Simulation summary

monoclinic Mg$_{8}$ZnCdO$_{10}$ [#12] by PBEsol -> ΔE$_{f}$ -2.48 eV/atom
tetragonal Sr$_{3}$Ca$_{5}$ [#139] by PBE -> ΔE$_{f}$ 0.02 eV/atom